C$_6$H$_6$CuN$_8$O$_4$(10$\bar{1}$) surface (No. 14), outermost layer OH, subsurface N, from the bulk band edges by r²SCAN+rVV10 → CBM depth below vacuum 4.23 eV
NaY$_3$SiS$_7$(10$\bar{1}$0) surface (No. 173), outermost layer half a plane of Na, subsurface S, from the bulk band edges by DFT-HSE06 → CBM depth below vacuum 1.51 eV
Ga$_4$SnSb$_2$Se(001) surface (No. 121), outermost layer half a plane of Ga, subsurface SnSe, from the bulk band edges by DFT-HSE06 → CBM depth below vacuum 3.91 eV
BaW$_2$TeO$_9$(001) surface (No. 4), outermost layer Ba, subsurface O, from the bulk band edges by DFT-r2SCAN → CBM depth below vacuum 2.19 eV
Na4MoO2N2 (P-1), (011) surface, ending in Na over Na and N, from the bulk band edges by DFT-r2SCAN → CBM depth below vacuum 0.74 eV
tetragonal Ba2YCu3O6 (P4/mmm), (101) surface, ending in CuO over Ba, from the bulk band edges by DFT-r2SCAN → CBM depth below vacuum 3.51 eV
Mn$_2$FeWO$_6$ (manganese iron tungsten oxide) (No. 1), (001) facet, outermost layer Fe, subsurface 3 O, from the bulk band edges by r²SCAN+U → CBM depth below vacuum 3.07 eV
SmSF(100) surface (No. 129), outermost layer half a plane of SmSF, subsurface SmSF, from the bulk band edges by DFT-r2SCAN (remark: 4f levels left out) → CBM depth below vacuum 4.04 eV
cubic La$_2$O$_3$(111) surface, outermost layer 3 O, subsurface 3 O and 3 O, from the bulk band edges by DFT-r2SCAN → CBM depth below vacuum 1.38 eV; vs measured: La2O3 (P-3m1): electron affinity 1.9 eV
Li$_2$AgSb (lithium silver antimonide) (No. 216), (331) facet, outermost layer half a plane of Li, subsurface Ag, from the bulk band edges by DFT-r2SCAN → CBM depth below vacuum 2.76 eV
LTT La$_2$NiO$_4$(100) surface, outermost layer half a plane of O, subsurface O, from the bulk band edges by r²SCAN+U → CBM depth below vacuum 2.49 eV
ZnScInSe$_3$ (zinc scandium indium selenide) (No. 63), (011) facet, outermost layer Zn, subsurface 2 Se, from the bulk band edges by DFT-HSE06 → CBM depth below vacuum 3.22 eV
Ir$_2$S$_3$ (iridium sulfide) (No. 60), (001) facet, outermost layer half a plane of S, subsurface S and Ir, from the bulk band edges by DFT-r2SCAN → CBM depth below vacuum 4.96 eV
Ba$_2$CuWO$_6$ (barium copper tungsten oxide) (No. 139), (101) facet, outermost layer half a plane of Cu, subsurface BaO$_2$, from the bulk band edges by DFT-r2SCAN → CBM depth below vacuum 3.20 eV
hilgenstockite (Ca$_4$O(PO$_4$)$_2$), (100) facet, outermost layer Ca (out of CaO), subsurface Ca, O (out of CaO), 2 O and O, from the bulk band edges by DFT-HSE06 → CBM depth below vacuum -0.53 eV
ordered CdGe$_{0.5}$Si$_{0.5}$P$_2$(110) surface (No. 82), outermost layer P, subsurface CdGe, from the bulk band edges by DFT-r2SCAN → CBM depth below vacuum 3.84 eV
BaAg$_2$MgV$_2$O$_8$(10$\bar{1}$0) surface (No. 147), outermost layer O (out of AgVO$_2$), subsurface AgVO (out of AgVO$_2$) and O, from the bulk band edges by DFT-r2SCAN → CBM depth below vacuum 3.75 eV
Ga(SO4)F (P-1), (100) surface, ending in half a plane of O over S, half a plane of O and O, from the bulk band edges by DFT-r2SCAN → CBM depth below vacuum 5.27 eV
SrRh$_2$F$_{11}$ (strontium rhodium fluoride) (No. 140), (101) facet, outermost layer F, subsurface F and F, from the bulk band edges by DFT-HSE06 → CBM depth below vacuum 8.23 eV
Ba$_2$BiInS$_5$ (barium bismuth indium sulfide) (No. 36), (010) facet, outermost layer S, subsurface S, from the bulk band edges by r²SCAN+rVV10 → CBM depth below vacuum 4.29 eV
Re$_3$S$_4$Br(010) surface (No. 14), outermost layer S, subsurface S and ReBr, from the bulk band edges by DFT-r2SCAN → CBM depth below vacuum 4.29 eV
Ag2CdSiSeS3 (Cm), (110) surface, ending in half a plane of Cd over S, from the bulk band edges by DFT-HSE06 → CBM depth below vacuum 4.24 eV
Ca4MgSe5 (R-3m), (10-110) surface, ending in Ca4MgSe5 over Ca4MgSe5, from the bulk band edges by DFT-HSE06 → CBM depth below vacuum 2.18 eV
SrRh$_2$(P$_2$O$_7$)$_2$($\bar{1}$12) surface (No. 2), outermost layer O, subsurface half a plane of O and O, from the bulk band edges by DFT-HSE06 → CBM depth below vacuum 4.35 eV